Computed values

Compound  Case  Method  Remark  Nuclear quadrupole coupling constant C_Q of ¹⁷O [MHz]
a-InGaZnO4 at a low density of 4.75 g/cm³  O atom (bonded to 1 Ga and 2 Zn; 2.71 Å from the defect) at interstitial H (charge -1; as H on metal; nearest metals In at 1.8 Å, Ga at 2.7 Å, Zn at 2.8 Å, Ga at 3.1 Å and In at 3.3 Å)  LAK on r2SCAN geometries  such values missed their lab check; a learned potential made the glass; usually not the lowest form at this charge; the sign means little, as η is near 1  4.63